DFT results

HSE06 predicts that the polar Pca2₁ phase of Hf₀.₅Zr₀.₅O₂ with 6.25 cat.% Zn and compensating vacancies on 3.12% of O sites (stress-free, one quasi-random Hf15Zr15Zn2O62 cell, single domain, axis 1 the long one and 3 along the polarization as counted from fluorite) (remark: not checked against measurements) has a piezoelectric constant e33 of -0.82 C/m², a piezoelectric constant e31 of -1.29 C/m², a piezoelectric constant e32 of -1.23 C/m², a piezoelectric constant e15 of -0.09 C/m² and a piezoelectric constant e24 of 0.63 C/m². LDA predicts that polar orthorhombic (Pca21) ZrO2 with Sr on 6.25% of the cation sites and compensating vacancies on 3.12% of the O sites ((111) film at -2% biaxial strain, one quasi-random Zr30Sr2O62 cell, single domain, axis 1 the long one and 3 along the polarization as counted from fluorite) (remark: not checked against measurements; the polar phase is strongly distorted; functionals disagree widely) has a piezoelectric constant e33 of -0.71 C/m². r2SCAN predicts that wurtzite GaN with Ca on 12.5% of the cation sites and Si on 12.5% of the cation sites (stress-free, one quasi-random Ga36Ca6Si6N48 cell, single domain) (remark: not checked against measurements) has a piezoelectric constant e33 of 0.79 C/m², a piezoelectric constant e31 of -0.33 C/m², a piezoelectric constant e15 of -0.30 C/m² and a piezoelectric constant e31,f of a clamped film of -0.58 C/m². PBEsol gives Zn and W co-doped wurtzite AlN (12.5% and 4.17% of cation sites, respectively) (stress-free, one quasi-random Al40Zn6W2N48 cell, single domain) (remark: not checked against measurements) a piezoelectric constant e33 of 1.66 C/m², a piezoelectric constant e31 of -0.61 C/m², a piezoelectric constant e15 of -0.31 C/m² and a piezoelectric constant e31,f of a clamped film of -1.21 C/m². r2SCAN gives wurtzite GaN with Gd on 25% of the cation sites (stress-free, one quasi-random Ga36Gd12N48 cell, single domain) (remark: not checked against measurements) a piezoelectric constant e33 of 1.36 C/m², a piezoelectric constant e31 of -0.58 C/m², a piezoelectric constant e15 of -0.33 C/m² and a piezoelectric constant e31,f of a clamped film of -1.18 C/m². PBEsol gives 6.25 cat% Y-doped polar orthorhombic HfO₂ (Pca21) with charge-compensating vacancies on 1.56% of the oxygen sites and dopants sequentially filling neighboring cation layers perpendicular to the c axis (stress-free, Hf30Y2O63 cell, single domain, axis 1 the long one and 3 along the polarization as counted from fluorite) (remark: not checked against measurements) a piezoelectric constant e33 of -1.29 C/m², a piezoelectric constant e31 of -1.33 C/m², a piezoelectric constant e32 of -1.41 C/m², a piezoelectric constant e15 of -0.17 C/m² and a piezoelectric constant e24 of 0.66 C/m². r2SCAN+rVV10 predicts that the polar Pca2₁ phase of Hf₀.₅Zr₀.₅O₂ with 3.12 cat.% Mg and compensating vacancies on 1.56% of O sites ((111) film at +1% biaxial strain, one quasi-random Zr16Hf15MgO63 cell, single domain, axis 1 the long one and 3 along the polarization as counted from fluorite) (remark: not checked against measurements) has a piezoelectric constant e33 of -1.26 C/m², a piezoelectric constant e31 of -1.73 C/m², a piezoelectric constant e32 of -1.62 C/m², a piezoelectric constant e15 of -0.27 C/m² and a piezoelectric constant e24 of 0.68 C/m². HSE06 gives Zn and Si co-doped wurtzite GaN (25% and 25% of cation sites, respectively) (stress-free, one quasi-random Ga24Zn12Si12N48 cell, single domain) (remark: not checked against measurements) a piezoelectric constant e33 of 0.77 C/m², a piezoelectric constant e31 of -0.36 C/m², a piezoelectric constant e15 of -0.26 C/m² and a piezoelectric constant e31,f of a clamped film of -0.55 C/m².